DFT results

r²SCAN+rVV10 predicts that the reaction Y-O + NH3 → Y-NH2 + H-O of one molecule with one Y-O bond in amorphous Y2O3 (at one 2.19 Å bond picked for a low transition state, with the attacked Y bonded to 6 O, and the leaving O to 3 Y at angles of 113° and 124° to the bond, in the product) (remark: a learned potential made the glass; other bonds change too; the attacked bond doesn't fully break) has a QTAIM charge of the attacked Y center of 2.23 e, a Bader charge q(O) of the leaving atom of -1.41 e, a net Bader charge on the reacting molecule's N of -1.41 e and a q_Bader(transferred H) of 0.61 e.